Simulation summary

PET-OMAD-S (machine-learned potential) gives ordered In₀.₅Al₃.₅NP₃ [#25] (-2.4% axial strain in the [010] direction) a mean atomic volume of 17.8 Å³/atom. LDA gives Ge₃Y₅ [#193] (6 GPa) a mean atomic volume of 22.1 Å³/atom.